DFT results

Task: estimate the DFT-r2SCAN result for AuCdSi3As5 (space group P1).
Answer: net magnetization 0.00 μ_B/atom